We ran B2GP-PLYP-D3(BJ)//ωB97X-D3(BJ) on the gas-phase ion-pair formation e⁻ + RhCp2 → RhCp⁺ + Cp⁻ + e⁻ (remark: not checked against measurements) and found that its E_th (thermochemical, 0 K) is 8.72 eV.
We ran RPBE on the (11-24) twin boundary of WC (WC structure) (remark: not checked against measurements; a lower structure may exist) and found that its grain boundary energy per unit area is 3.445 J/m^2.
We ran PBEsol (partly with r²SCAN force constants) + T-matrix and Boltzmann transport on In on Ga's site in zinc-blende GaP [F-43m] (neutral, 1e20 defects/cm³) (remark: the same calculation in r2SCAN missed its lab check) and found that its lattice thermal conductivity at 300 K with a boundary scattering length of 20 nm is 6.86 W/(m K), its lattice thermal conductivity at 300 K with a boundary scattering length of 100 nm is 15.1 W/(m K) and its lattice thermal conductivity at 300 K with a boundary scattering length of 1000 nm is 29.5 W/(m K).
When w-AlN:Sc with Sc at 25% of cation sites ((0001) film, in-plane biaxial strain -3%, a single quasi-random Al₃₆Sc₁₂N₄₈ configuration) is calculated with r²SCAN+rVV10, the volume per cation is 21.72 Å3, the c/a axial ratio is 1.646, the mean internal coordinate u is 0.3782 and the σ_in-plane, mean (+ tensile, − compressive) is -11.7 GPa.
We ran r²SCAN+rVV10 on r²SCAN geometries on an Co atom inserted into amorphous CaMgSi₂O₆ (defect charge 0, energetically preferred site of each cell, arithmetic mean over cells) (remark: not checked against measurements; a learned potential made the glass) and found that its formation energy with μ_Co = E(bulk Co) is 2.47 eV and its E_sol (ref. free Co atom) is -2.42 eV.
When the gas-phase dissociation RuCpH(CO)2 → RuH(CO)2 + Cp is calculated with ωB97M-V//ωB97X-D3(BJ) (remark: not checked against measurements), the D_0 is 4.52 eV.
When trimethylsiloxy-functionalized α-cristobalite SiO₂(101) (2.4 OSiMe3 and 2.4 OH per nm²) with adsorbed H₂S (molecular adsorption, coverage 0.61 nm⁻²) is calculated with RPBE-D3//r²SCAN+rVV10 (remark: not checked against measurements; one of several forms of this termination), the adsorption energy, defined as E(adsorbate/surface) − E(surface) − E(free adsorbate) is -0.43 eV.
When the reactant complex of the gas-phase reaction Ru(cymene) + Si(OH)(NH2)3 → RuH(OSi(NH2)3)(cymene) (triplet; second reactant: a molecular model of a silanol on nitride; surface modeled: silicon nitride; cymene: p-cymene) is calculated with ωB97M-V//ωB97X-D3(BJ) (ωB97X-V for some structures) (remark: not checked against measurements), the relative enthalpy at 298 K (vs. separated reactants) is -115.7 kJ/mol.
When polar orthorhombic (Pca21) Hf0.5Zr0.5O2 with Mg on 3.12% of the cation sites and compensating vacancies on 1.56% of the O sites ((001) film at +1% biaxial strain, one quasi-random Zr16Hf15MgO63 cell, single domain, axis 1 the long one and 3 along the polarization as counted from fluorite) is calculated with r²SCAN+rVV10 (remark: not checked against measurements), the elastic stiffness constant C44 is 84 GPa, the elastic stiffness constant C55 is 77 GPa and the elastic stiffness constant C66 is 112 GPa.
When gaseous HI (name: hydrogen iodide) is calculated with binary-encounter-Bethe (BEB) theory on Hartree-Fock orbitals with an ωB97M-V threshold (remark: not checked against measurements), the rate coefficient for ionization by electron impact (Maxwell–Boltzmann distribution, k_BT_e = 2 eV) is 3.1e-16 m³/s, the rate coefficient for ionization by electron impact (Maxwell–Boltzmann distribution, k_BT_e = 3 eV) is 2.3e-15 m³/s, the rate coefficient for ionization by electron impact (Maxwell–Boltzmann distribution, k_BT_e = 5 eV) is 1.3e-14 m³/s and the rate coefficient for ionization by electron impact (Maxwell–Boltzmann distribution, k_BT_e = 10 eV) is 5.4e-14 m³/s.
When the reaction Hf* + 4 F* + 2 H2(g) → Hf vacancy + HfH2F2(g) + 2 HF(g) at a top Hf atom (originally bonded to 6 F) on amorphous HfF₄ (a-HfF₄) (1.39 nm² surface cell) is calculated with r²SCAN+rVV10 (remark: this method missed its lab check on which materials etch; one site of one small amorphous model), the net reaction energy per atom removed is 7.50 eV.
We ran rev-vdW-DF2 on the CCHCHCCHC adsorbate on Ru(10-11) and found that its shortest C-Ru distance (adsorbate C, surface Ru) is 2.06 angstrom, its maximum C-C bond length within the adsorbate is 1.46 angstrom and its longest carbon-hydrogen bond length in the adsorbate is 1.10 angstrom.
We ran r²SCAN+rVV10 on t-phase Hf₀.₅Zr₀.₅O₂ (space group P42/nmc) with 3.12 cation% Si (zero stress, one Zr₁₆Hf₁₅SiO₆₄ special quasirandom structure (SQS)) (remark: this method missed its lab check) and found that its energy relative to the polar orthorhombic Pca2_1 phase is 5.5 meV per formula unit.
We ran PBEsol (partly with r²SCAN force constants) + T-matrix and Boltzmann transport on As on the Ga site in ZnInGaO₄ [R3m, rhombohedral] (ordered host, defect charge +2, defect density 1E20/cm³, carrier scattering of phonons omitted, direction-averaged) (remark: the same calculation in r2SCAN missed its lab check on dopants that give free carriers; the defect's scattering is probably a little low; the real, disordered material conducts heat much less well) and found that its lattice thermal conductivity at 300 K with a boundary scattering length of 20 nm is 4.91 W/(m K), its lattice thermal conductivity at 300 K with a boundary scattering length of 100 nm is 8.65 W/(m K) and its lattice thermal conductivity at 300 K with a boundary scattering length of 1000 nm is 14.8 W/(m K).
We ran PBEsol on HSE06 geometries on a vacancy of As next to interstitial H in zinc-blende GaAs [F-43m] (charge -1, spin 1/2, about C1 symmetry) (remark: this charge is never the stable one) and found that its N↑ − N↓ summed over all As atoms is 0.39 electrons, its N↑ − N↓ summed over all Ga atoms is 0.55 electrons and its N↑ − N↓ summed over all H atoms is 0.06 electrons.
When gaseous ScBr3 (name: scandium tribromide) is calculated with ωB97X-D3(BJ), the zero-point energy E_ZP is 0.075 eV.
We ran CCSD(T)//PBE0-D3(BJ) on the gas-phase reaction NiCl2(NMe3) → NiCl2 + NMe3 (remark: the program warned about an electronic state) and found that its bond dissociation enthalpy at 298 K is 164.2 kJ/mol.
When *SiCl₂CH₃ → *SiClCH₃ + *Cl on NbSi₂(10-12) (Si-terminated) is calculated with harmonic transition-state theory on rev-vdW-DF2 (remark: this method missed its lab check on barriers), the log10(k_f/s⁻¹) at 200 °C is 11.0, the log10(k_f/s⁻¹) at 300 °C is 11.2, the log10(k_f/s⁻¹) at 400 °C is 11.4 and the base-10 logarithm of the per-site reverse rate constant in s⁻¹ at 300 °C and unit coverages is 7.8.
We ran r²SCAN+rVV10 on wurtzite ZnO with Mg on 4.17% of the cation sites (stress-free, one quasi-random Zn46Mg2O48 cell, single domain) (remark: not checked against measurements) and found that its piezoelectric tensor component e33 is 1.34 C m⁻², its piezoelectric tensor component e31 is -0.67 C m⁻², its piezoelectric tensor component e15 is -0.52 C m⁻² and its e31,eff of a substrate-clamped thin film is -1.38 C m⁻².
When a neutral F atom interacting with a neutral Tl atom in vacuum (head-on approach along the lowest potential curve found, at the stated c.m. energy) is calculated with scalar-relativistic CCSD(T) (remark: not checked against measurements), the classical turning point at 300 eV is 0.740 angstrom, the classical turning point at 1000 eV is 0.521 angstrom and the classical turning point at 3000 eV is 0.3528 angstrom.
We ran CCSD(T)//ωB97X-D3(BJ) on the reaction GeH₂(g) + e⁻ → GeH⁺(g) + H⁻(g) + e⁻ (remark: not checked against measurements) and found that its E_th (thermochemical, 0 K) is 9.97 eV.
We ran ωB97M-V//r²SCAN+rVV10 on ZrCp(NMe2)3 adsorbed on amorphous Si3N4 with 4.3 NH2 and 4.3 NH per nm² (molecular adsorption, coverage 0.86 nm⁻²) (remark: not checked against measurements; partly dissociated, with a bond stretched by over 18%; one small patch, and a learned potential made the glass; the surface is metastable, as it has a lower form; a bond of the surface opens) and found that its adsorption energy, defined as E(adsorbate/surface) − E(surface) − E(free adsorbate) is -1.76 eV.
When the Ti interstitial in wurtzite GaN (charge +3, spin 1/2, about Cs symmetry, nucleus: Ga with 4 N at 1.91 to 2.01 Å, 2.81 Å from the atom with the most spin) is calculated with DD-PBE0 on HSE06 geometries, the C_Q(⁶⁹Ga) is 24.9 MHz and the ∫(ρ↑ − ρ↓) dV over the atom's Voronoi cell is 0.007 electrons.
We ran BEEF-vdW on rescaled rev-vdW-DF2 geometries on Ti in place of one Rh atom 3.7 Å below the Rh(100) surface (remark: the same calculation in rev-vdW-DF2 missed its lab check on pure metals) and found that its Ti_Rh defect formation energy with chemical potentials from solid Ti and solid Rh is -2.19 eV.